Crystal  Space group  Case  Method  Remark  Surface energy [J/m2]
ZnK2O2  #72  (101) face  r2SCAN+rVV10  -  0.61
KAlSi  P4/nmm  (001) surface  DFT-PBE  -  0.08
RhOF  P21/c  (111) surface  DFT-r2SCAN  -  1.14
Ga2NbMg2B4  #164  (0001) face  DFT-r2SCAN  -  1.00
SnAlBaH  #156  (01-11) face  r2SCAN+rVV10  may be polar  0.96
AlYSi  #63  (110) face  DFT-r2SCAN  -  1.34
Pt2KSi2  #139  (001) face  DFT-PBE  -  0.35
GaPt3Ca2  #166  (10-11) face  DFT-r2SCAN  -  1.30
cubic antiperovskite SnBa3O  -  (110) face, another cut  r2SCAN+rVV10  -  0.99
La8Ca3N9H2  #12  (001) face  r2SCAN+rVV10  -  0.76
Pd3Ba5H2  #12  (40-1) face  DFT-r2SCAN  -  0.37
NiAs-type SnPt  -  (20-21) face  DFT-PBE  -  1.02
Sr2Rh3Ge  R-3m  (0001) surface  DFT-r2SCAN  -  0.96
Sc8AgK7Cl16F16  #42  (001) face  DFT-r2SCAN  -  0.24
AlPt2  #225  (100) face  DFT-PBE  -  1.89
BiPa3  #139  (100) face  r2SCAN+rVV10  -  1.59